Computed values

When intermetallic Mg4MnNi7 in Cmm2 (short dopant–dopant distance) is calculated with HSE06 hybrid DFT (remark: doubtful), the spin polarization around the Fermi energy is -13.33 % and the net magnetic moment of the simulation cell (spin only) is 15.25 μB. We ran r2SCAN meta-GGA on a Vac_O^{×} center (5-fold site) in calcium vanadium oxide Ca6VO8 in I4/mmm (30-atom host supercell) and found that its spin polarization around the Fermi energy is 99.65 %, its net magnetic moment of the simulation cell (spin only) is 4.001 μB and its largest local spin magnetic moment μ_spin is 1.603 μB. We ran DFT (PBEsol) on Mn substituting for Cu in CuO in P42/mmc (1 in 16) and found that its spin polarization around the Fermi energy is -1.09 %, its net magnetic moment of the simulation cell (spin only) is 3.123 μB and its largest local spin magnetic moment μ_spin is 3.005 μB. We ran r²SCAN+rVV10 on Se substituting for S (next to 1 Cr and 2 Sb) in Sb2CrS6 in P-1 (1 in 24) (remark: doubtful: the average over energy may be far from the value at the Fermi level itself, and can even change the other way) and found that its spin polarization around the Fermi energy is -13.48 %. We ran DFT-LDA on a (001) film of CoPt (about 7 Å thick, with Rh for the outermost Pt) and found that its spin polarization around the Fermi energy is -14.54 % and its largest local spin magnetic moment μ_spin is 1.671 μB. When a Ge_V center in B2 VRu in Pm-3m (dopant: Ge, 25%) is calculated with HSE06 hybrid DFT, the spin polarization around the Fermi energy is 83.22 %, the net magnetic moment of the simulation cell (spin only) is 2.917 μB and the largest local spin magnetic moment μ_spin is 1.358 μB. We ran r2SCAN meta-GGA on the (100) face of potassium copper oxide K2CuO2 in I4/mmm (7.7 Å thin film) and found that its spin polarization around the Fermi energy is -99.85 % and its largest local spin magnetic moment μ_spin is 0.540 μB. We ran r²SCAN+rVV10 on the (11-20) face of intermetallic Co3Zn in P-6m2 (7.5 Å thin film) (remark: doubtful) and found that its spin polarization around the Fermi energy is -48.72 %.